Calculated properties

Within PBEsol, Ba4Ca2FeRuSe12 in C2/m is found to have a magnetic moment of 0.20 μB per atom.